Calculated properties

Measurements on bulk Mo2C (hexagonal, L'3 type, P63/mmc) find a band gap of 0 eV (a metal, no gap). The (010) surface of dimolybdenum carbide (Mo2C) [Pnnm] (d_slab = 10.4 Å) was studied in HISS+SOC, where its calculated bandgap energy equals 0.00 eV.